DFT results

Formula  Symmetry  Theory  Remark  ΔE_mix vs. Cmcm CaIrO₃ and Cmcm SrIrO₃ [meV per atom]
SrCaIr₂O₆  Amm2, #38  DFT-PBEsol  doubtful: it includes the strain energy of another functional's geometry  3.650